According to LAK on r²SCAN geometries, interstitial H (charge 0; as H on metal; nearest metals Zn at 1.7 Å, Ga at 2.2 Å, Ga at 2.7 Å, In at 2.9 Å and Zn at 3.2 Å) in non-crystalline InGaZnO4 formed by cooling at 3 kelvin per picosecond (remark: not checked against measurements; a learned potential made the glass; this form is never the stable one in HSE06) has a standard deviation of the full EPR spectrum due to In, Ga and H hyperfine splittings of 15.8 mT, an rms width of the whole ESR spectrum from In, Ga and H hyperfine coupling with the dominant nucleus omitted of 6.5 mT and a spin participation ratio (as a fraction of a cell of about 170 atoms) of 0.035. At the HSEsol level, interstitial O in wurtzite ZnO (P63mc) (in its lowest form at each charge) (remark: not checked against measurements) shows a minimum principal component of the elastic dipole tensor, charge state +1, Fermi level at the valence band maximum (positive for expansion) of 11.5 eV, an intermediate principal value of the force dipole tensor (elastic dipole, positive for dilation of the crystal) in the +1 charge state, EF at the valence band top of 13.3 eV and a P1 in the +1 charge state for EF = Ev (elastic dipole principal values ordered P1 ≥ P2 ≥ P3, positive for dilatation of the crystal) of 15.9 eV. At the r²SCAN + a Boltzmann size-effect model level, TiCr2 (Fd-3m) ((110) top surface, current along [1-10], single crystal with fully diffuse surfaces) (remark: not checked against measurements; its bulk resistivity comes from a calculation that missed its lab check) shows a square-wire resistivity at 295 K and 5 nm linewidth of 38.6 μΩ·cm, a square-wire resistivity at 295 K and 10 nm linewidth of 26.5 μΩ·cm and a square-wire resistivity at 295 K and 20 nm linewidth of 20.2 μΩ·cm. At the ωB97M-V//ωB97X-D3(BJ) level, the O⁻ + Hf(OH)2⁺ ion-pair channel of gas-phase HfO(OH)2 under electron impact (remark: not checked against measurements) shows a thermodynamic threshold energy at 0 K of 11.97 eV. At the a collision-limit estimate on ωB97M(2)//PBE0-D3(BJ) level, the gas-phase reaction ReCp(CO)2(OH2) → ReCp(CO)(OH2) + CO (remark: not checked against measurements) shows an upper-bound log10 k(p→∞) at 200 °C, with k in s⁻¹ of -9.8, an upper-bound log10 k(p→∞) at 300 °C, with k in s⁻¹ of -4.9 and an upper-bound log10 k(p→∞) at 400 °C, with k in s⁻¹ of -1.4. According to r2SCAN, Ga on W's site in amorphous W2N (mean over sites) (remark: not checked against measurements; a learned potential made the glass; sites were chosen for an easy hop of the host's atom) has a defect-pair binding energy with a neighbouring V_W (positive: attractive, negative: repulsive) of 0.04 eV. At the r²SCAN on r²SCAN+rVV10 geometries level, adsorbed atomic Cl on uncovered (111) face of iridium (coverage = 0.98/nm2) shows a surface work function in the presence of the adsorbate of 5.37 eV. According to ωB97M-V//ωB97X-D3(BJ), the gas-phase EI fragmentation TiH3Cl + e⁻ → [TiH3]⁺ (rearrangement ion) + Cl + 2e⁻ (remark: not checked against measurements; unsure, as CCSD(T) disagrees) has a thermodynamic threshold energy at 0 K of 11.40 eV.